Calculated properties

Crystal, Space group, System, Functional, Remark, Bulk modulus K [GPa]
YSc3Al4Sn4, Cm, -, PBEsol, -, 75
Ba₂Pt₂Zn, "Immm, No. 71", -, PBEsol, -, 61
Rh4CuAl5, P4/mmm, -, PBEsol, -, 193
Na₆S₂Se, "I4/mmm, No. 139", -, PET-OMat-S (machine-learned potential), -, 24
LaAgNiZn, "R3m, No. 160", -, PET-OMat-S (machine-learned potential), -, 69
Mg₅Sn₃Se₈, "R-3m, No. 166", -, PET-OMat-S (machine-learned potential), -, 53
ordered GeS₀.₄Se₀.₄Te₀.₂, "R3m, No. 160", -, PBEsol, -, 49
NaLiTeO₄, "I-4, No. 82", -, PBEsol, -, 27
Nb3Sb, Pm-3n, at 8 GPa, PBEsol, -, 222
NbAlCo4, F-43m, -, PET-OMat-S (machine-learned potential), -, 205
ZnSbInS₄, "Imma, No. 74", -, PET-MAD-S 1.6+D3(BJ) (machine-learned potential), -, 71
Ba2TiTaO6, Fm-3m, -, MACE-MPA-0 (machine-learned potential), -, 154
AgGaGeSe₄, "I-4, No. 82", -, PET-OMat-S (machine-learned potential), -, 30
ordered PbS₀.₆Se₀.₄, "Immm, No. 71", -, PBEsol, -, 57
MnRh₂, "C2/m, No. 12", -, SevenNet-0 (machine-learned potential), not the ground state, 174
MgAs2O6, P-31m, -, SevenNet-l3i5 (machine-learned potential), -, 133
NbTaMo4, Cmm2, -, SevenNet-l3i5 (machine-learned potential), -, 234
CaRu₃SnGe, "P-6m2, No. 187", -, HSE06, doubtful, 135
TlPS₂Se₂, "P1, No. 1", -, PBEsol, -, 19
ThTl2F6, P-62m, -, SevenNet-l3i5 (machine-learned potential), -, 43
Ru₄CoNi₅, "P2/m, No. 10", -, r²SCAN, doubtful, 245
MoPd₄, "I4/m, No. 87", -, MEAM (force field), -, 214
AuCoS₂, "R-3m, No. 166", -, PBEsol, -, 127
ZrCuInAl, "Pmmm, No. 47", -, PET-MAD-S 1.6 (machine-learned potential), -, 101